DFT results

Task: estimate the RPBE+D3 result for the (10-10) surface of wurtzite ZnTe [P63mc] (15.1 Å film).
Answer: ionization energy 5.1 eV
In experiments on ZnTe (F-43m), the ionisation energy is 5.79 eV.